Simulation summary

compound & space group & theory & lattice constant a [Å] & lattice constant c [Å] \\
\hline
SrAgSi & P6₃/mmc & r²SCAN & 4.334 & 9.317 \\
CoNiCu & P4mm & r²SCAN & 2.449 & 10.95 \\